formula, space group, case, theory, remark, result
zinc-blende InAs, F-43m, "Ge on In's site, charge +1, no free-carrier scattering, 1e20 defects/cm³", r2SCAN + T-matrix and Boltzmann transport, this method missed its lab check on dopants that give free carriers; the host's gap nearly or wholly closes in this functional, κ_lat at 300 K with the defects modeled as pure mass disorder 22.1 W/mK
zinc-blende InP, F-43m, "interstitial H, charge -1, no free-carrier scattering, 1e20 defects/cm³", HSE06 (partly with r2SCAN force constants) + T-matrix and Boltzmann transport, "the same calculation in r2SCAN missed its lab check on dopants that give free carriers; the defect's scattering is probably a little low; rough, as an atom is too loosely held to be harmonic; rough, as it relaxed to another structure than r2SCAN's; that move may be an artifact of one k-point", "lattice thermal conductivity (T = 300 K, boundary mean free path Λb = 20 nm) 3.91 W/mK; lattice thermal conductivity (T = 300 K, boundary mean free path Λb = 100 nm) 8.40 W/mK; lattice thermal conductivity (T = 300 K, boundary mean free path Λb = 1000 nm) 14.7 W/mK"
zinc-blende BAs, -, "iron in an interstitial position, defect conc. 1E20/cm³, zero charge, 2 unpaired e⁻", PBEsol (partly with r2SCAN force constants) + T-matrix and Boltzmann transport, "the same calculation in r2SCAN missed its lab check; leaves out scattering by the defect's spin or reorientation; from a small supercell, whose images affect the defect strongly", "lattice thermal conductivity (T = 300 K, boundary mean free path Λb = 20 nm) 16.8 W/mK; lattice thermal conductivity (T = 300 K, boundary mean free path Λb = 100 nm) 41.2 W/mK; lattice thermal conductivity (T = 300 K, boundary mean free path Λb = 1000 nm) 80.8 W/mK"
wurtzite GaN, P63mc, "nickel substitutional on gallium, neutral charge state, spin moment 3 μB, defect density 1×10²⁰ cm⁻³, orientationally averaged", r2SCAN + T-matrix and Boltzmann transport, this method missed its lab check; leaves out scattering by the defect's spin or reorientation, κ_lat at 300 K with the defects modeled as pure mass disorder 228 W/mK; κ_lat at 300 K with the defect modeled as a pure force-constant perturbation 210 W/mK
diamond (C), -, "lanthanum on a lattice site, q = -1, defect density 1×10²⁰ cm⁻³, without phonon-carrier scattering", PBEsol (partly with r2SCAN force constants) + T-matrix and Boltzmann transport, "the same calculation in r2SCAN missed its lab check on dopants that give free carriers; from a small supercell, whose images affect the defect strongly", κ_lat at 300 K with the defects modeled as pure mass disorder 513 W/mK; κ_lat at 300 K with the defect modeled as a pure force-constant perturbation 528 W/mK
c-In2O3, -, "nickel substitutional on indium, In position of site symmetry S6, defect charge +1, defect density 1E20/cm³, electron-phonon scattering not included", r2SCAN + T-matrix and Boltzmann transport, this method missed its lab check on dopants that give free carriers; the defect's scattering is probably a little low; the change in the bonds probably reaches beyond the atoms calculated, κ_lat at 300 K with the defect modeled as a pure force-constant perturbation 12.6 W/mK
wurtzite AlN, P63mc, "zirconium substitutional on aluminum, direction-averaged, q = +1, n_def = 1e20 cm⁻³, carrier-phonon scattering not included", r2SCAN + T-matrix and Boltzmann transport, this method missed its lab check on dopants that give free carriers, κ_lat at 300 K with the defects modeled as pure mass disorder 162 W/mK
zinc-blende GaP, F-43m, "tin substitutional on gallium, q = +1, defect density 1×10²⁰ cm⁻³, without phonon-carrier scattering", HSE06 (partly with r2SCAN force constants) + T-matrix and Boltzmann transport, the same calculation in r2SCAN missed its lab check on dopants that give free carriers, κ_lat at 300 K with the defects modeled as pure mass disorder 62.9 W/mK
alpha-BeO, -, "silicon substitutional on beryllium, neutral defects, 1 × 10²⁰ cm⁻³, directionally averaged", PBEsol (partly with r2SCAN force constants) + T-matrix and Boltzmann transport, "the same calculation in r2SCAN missed its lab check; rough, as a distortion around the defect is nearly unstable", κ_lat at 300 K with the defects modeled as pure mass disorder 242 W/mK; κ_lat at 300 K with the defect modeled as a pure force-constant perturbation 128 W/mK
zinc-blende GaSb, F-43m, "Si on Sb's site, charge -1, no free-carrier scattering, 1e20 defects/cm³", r2SCAN + T-matrix and Boltzmann transport, this method missed its lab check on dopants that give free carriers; the defect's scattering is probably a little low, "lattice thermal conductivity (T = 300 K, boundary mean free path Λb = 20 nm) 3.86 W/mK; lattice thermal conductivity (T = 300 K, boundary mean free path Λb = 100 nm) 8.34 W/mK; lattice thermal conductivity (T = 300 K, boundary mean free path Λb = 1000 nm) 17.1 W/mK"
4H-SiC, -, "aluminum in an interstitial position, 4H host, orientation-averaged, 1×10²⁰ defects per cm³ in charge state +3, scattering by free electrons and holes omitted", HSE06 (partly with r2SCAN force constants) + T-matrix and Boltzmann transport, the same calculation in r2SCAN missed its lab check on dopants that give free carriers; the defect's scattering is probably a little low, lattice thermal conductivity at 300 K with defect scattering from force-constant changes only (defect mass neglected) 317 W/mK
α-Al2O3, R-3c, "interstitial Mg, charge +2, no free-carrier scattering, 1e20 defects/cm³", r2SCAN + T-matrix and Boltzmann transport, this method missed its lab check on dopants that give free carriers; the defect's scattering is probably a little low, phonon thermal conductivity normal to the c-axis at 300 K 32.1 W/mK; κph(300 K) along c 32.8 W/mK
diamond cubic Si, Fd-3m, "Ga on Si's site, charge -1, no free-carrier scattering, 1e20 defects/cm³", PBEsol (partly with r2SCAN force constants) + T-matrix and Boltzmann transport, the same calculation in r2SCAN missed its lab check on dopants that give free carriers, κ_lat at 300 K with the defects modeled as pure mass disorder 89.5 W/mK; κ_lat at 300 K with the defect modeled as a pure force-constant perturbation 118 W/mK
BN, F-43m, "Fe on B's site, charge +1, no free-carrier scattering", r2SCAN + T-matrix and Boltzmann transport, this method missed its lab check on dopants that give free carriers; the defect's scattering is probably a little low, "kL (300 K, defect conc. 1e17 cm⁻³) 811 W/mK; phonon thermal conductivity at 300 K and a defect density of 1 × 10¹⁸ cm⁻³ 785 W/mK; lattice thermal conductivity κl (300 K, 1e19 defects/cm³) 658 W/mK; kph (300 K, defect conc. 1e20 cm⁻³) 369 W/mK; κph (T = 300 K, n_def = 1 × 10²¹ cm⁻³) 125 W/mK"
zinc-blende GeSi, -, "zirconium substitutional on silicon, ordered cell, q = 0, Zr relaxed off-site, n_def = 1e20 cm⁻³", r2SCAN + T-matrix and Boltzmann transport, "this method missed its lab check; the real, disordered material conducts heat much less well", κ_lat at 300 K with the defects modeled as pure mass disorder 73.2 W/mK; κ_lat at 300 K with the defect modeled as a pure force-constant perturbation 39.7 W/mK
alpha-Ga2O3, R-3c, "Y on Ga's site, neutral, averaged over directions", r2SCAN + T-matrix and Boltzmann transport, this method missed its lab check, "kL (300 K, defect conc. 1e17 cm⁻³) 16.3 W/mK; phonon thermal conductivity at 300 K and a defect density of 1 × 10¹⁸ cm⁻³ 16.3 W/mK; lattice thermal conductivity κl (300 K, 1e19 defects/cm³) 16.0 W/mK; kph (300 K, defect conc. 1e20 cm⁻³) 14.3 W/mK; κph (T = 300 K, n_def = 1 × 10²¹ cm⁻³) 9.43 W/mK"
rutile SnO2, -, "germanium substitutional on tin, neutral defects, 1 × 10²⁰ cm⁻³, directionally averaged", r2SCAN + T-matrix and Boltzmann transport, this method missed its lab check, κ_lat at 300 K with the defects modeled as pure mass disorder 44.2 W/mK; κ_lat at 300 K with the defect modeled as a pure force-constant perturbation 44.1 W/mK
rhombohedral GaInZnO4, R3m, "lanthanum substitutional on indium, ordered structure, neutral defects, concentration 1 × 10²⁰ cm⁻³, directionally averaged", HSE06 (partly with r2SCAN force constants) + T-matrix and Boltzmann transport, "the same calculation in r2SCAN missed its lab check; the real, disordered material conducts heat much less well", κ_lat at 300 K with the defects modeled as pure mass disorder 25.1 W/mK; κ_lat at 300 K with the defect modeled as a pure force-constant perturbation 23.2 W/mK
periclase (MgO), -, "nitrogen substitutional on oxygen, uncharged, spin magnetic moment 1 μB", PBEsol (partly with r2SCAN force constants) + T-matrix and Boltzmann transport, the same calculation in r2SCAN missed its lab check; leaves out scattering by the defect's spin or reorientation; the change in the bonds probably reaches beyond the atoms calculated; sensitive to a small gap between the defect's levels, "kL (300 K, defect conc. 1e17 cm⁻³) 54.2 W/mK; phonon thermal conductivity at 300 K and a defect density of 1 × 10¹⁸ cm⁻³ 54.1 W/mK; lattice thermal conductivity κl (300 K, 1e19 defects/cm³) 53.1 W/mK; kph (300 K, defect conc. 1e20 cm⁻³) 45.7 W/mK; κph (T = 300 K, n_def = 1 × 10²¹ cm⁻³) 25.3 W/mK"
zinc-blende GaAs, F-43m, "interstitial H, charge -1, no free-carrier scattering, 1e20 defects/cm³", r2SCAN + T-matrix and Boltzmann transport, this method missed its lab check on dopants that give free carriers; the defect's scattering is probably a little low, lattice thermal conductivity at 300 K with defect scattering from force-constant changes only (defect mass neglected) 23.7 W/mK
zinc-blende AlSb, -, "hydrogen substitutional on antimony, 1E20 defects/cm3 of charge -2, H shifted off its lattice site (interstitial-like, adjacent vacancy), phonon scattering by carriers not included", HSE06 (partly with r2SCAN force constants) + T-matrix and Boltzmann transport, "the same calculation in r2SCAN missed its lab check on dopants that give free carriers; the defect's scattering is probably a little low; from a small supercell, whose images affect the defect strongly; rough, as an atom is too loosely held to be harmonic", "lattice thermal conductivity (T = 300 K, boundary mean free path Λb = 20 nm) 3.30 W/mK; lattice thermal conductivity (T = 300 K, boundary mean free path Λb = 100 nm) 4.90 W/mK; lattice thermal conductivity (T = 300 K, boundary mean free path Λb = 1000 nm) 5.79 W/mK"
cubic AlP, -, "carbon substitutional on phosphorus, q = -1, defect density 1×10²⁰ cm⁻³, without phonon-carrier scattering", PBEsol (partly with r2SCAN force constants) + T-matrix and Boltzmann transport, the same calculation in r2SCAN missed its lab check on dopants that give free carriers; the defect's scattering is probably a little low, κ_lat at 300 K with the defect modeled as a pure force-constant perturbation 64.2 W/mK